Computed values

compound	space group	method	magnetisation [T]	spin polarisation at Fermi level [%]
Ca3PuTi4O12	Pm	r2SCAN+U	0.20	-96
TiCrCo	Amm2	DFT (r2SCAN)	0.19	-22
FePd2	I4/mmm	DFT (r2SCAN)	1.09	-53
TiNi14Zn	P4/mmm	DFT (r2SCAN)	0.51	-72